DFT results

compound	symmetry	case	functional	remark	result
Ga3BN4	P-43m	-	RPA@r2SCAN	-	energy of mixing from GaN and BN in the F-43m structure 213.3 meV/atom
Pt5PdGe2Si	Amm2	-	HSE12s	-	computed band gap 0.00 eV
SrCaTi2N4	P4mm	neutral V(Ti) center (site 1 of 2), supercell of 32 atoms	HSE06	doubtful	net spin moment of the cell 4 μB
YIn7	Fm-3m	neutral In-on-Y antisite, 32-atom cell, Y-rich	PBEsol	-	formation energy 2.32 eV
HfZr6N7	C2/m	neutral N vacancy (site 2 of 4), 28-atom cell	r2SCAN+D3(BJ)-ATM+SOC	-	density of states within about 0.4 eV of the Fermi level 0.323 states/eV per atom
Sc5Sb4S(100) slab	I4/mmm	d_slab = 4.0 Å	HSEsol	-	work function 3.83 eV
RhNbO4(001) slab	P2/c	d_slab = 12.8 Å	vdW-DF-cx	-	ionization potential 5.70 eV
CaY3	-	thin (0001)-oriented layer, approximately 11 Å in thickness, {0001}-oriented in the parent hexagonal frame, strontium in place of the outermost calcium	PBEsol	-	work function 3.13 eV
Rb2LiRhBr6(11-20) slab	P-3m1	d_slab = 14.5 Å	HSE06	-	computed smallest direct gap 2.864 eV
Pt2Cu(001) slab	I4/mmm	d_slab = 5.6 Å	r2SCAN	-	surface energy 2.02 J/m²
NbCo2Ni2Ag	Imm2	-	HSE06	-	computed band gap 0.00 eV
In4TeSe2S	Pm	Sn(In) center (site 4 of 8), sublattice concentration 1/16	PET-OMat-S+D3(BJ) (machine-learned potential)	-	substitution energy 0.79 eV